[r²SCAN+rVV10//rev-vdW-DF2] reaction Rh(acac)(cod)* + O* → Rh(cyclo[CH2CH2CHCHCH2CHCHCH])(acac)* + OH* on Rh(211), acac: acetylacetonate, cod: 1,5-cyclooctadiene (remark: this method puts whole depositions too far uphill; an adsorbate's ring lies on the surface, and has nearly left its metal; the slab's lower magnetic state isn't used): reaction energy relative to isolated adsorbed species, without coadsorbate interactions = -0.95 eV